{"formula": "GeN4Si2", "sg": "No. 9", "xc": "PBEsol", "lattice constant a [Å]": 6.538, "lattice constant b [Å]": 9.332, "lattice constant c [Å]": 5.686, "density [g/cm³]": 4.320, "mean distance to the nearest neighbour [Å]": 1.754, "β of the conventional cell [°]": 125.0}
{"formula": "Ge3Si7", "sg": "No. 5", "case": "neutral silicon monovacancy (V_Si) (site 3 of 4), 30-atom supercell, Ge-rich conditions", "xc": "r²SCAN", "defect formation energy [eV]": 3.7}
{"formula": "S4SnTi", "sg": "No. 10", "xc": "LDA", "energy of formation [eV per atom]": -1.0}
{"formula": "Heusler GeLiPd2", "case": "substitutional cobalt on the palladium site (Co_Pd), 1/16 substitution", "xc": "PBEsol", "substitution energy [eV]": 1.0}
{"formula": "cobalt metastannate", "sg": "No. 148", "xc": "PBEsol", "volume [Å³ per atom]": 11}
{"formula": "BRh3Sc", "sg": "No. 221", "case": "substitutional carbon on the boron site (C_B), 25% C doping", "xc": "r²SCAN", "lattice constant a [Å]": 4.090, "mean distance from the doped site to its 6 nearest neighbours [Å]": 2.021, "change in volume per atom [%]": -0.424}
{"formula": "CrMoN2", "sg": "No. 156", "xc": "PBE", "remark": "doubtful", "lattice constant a [Å]": 2.787, "lattice constant c [Å]": 10.85}
{"formula": "hexagonal niobium disilicide", "case": "(0001) surface plane, slab thickness = 4.4 Å", "xc": "PBEsol", "surface energy [J/m²]": 2.4}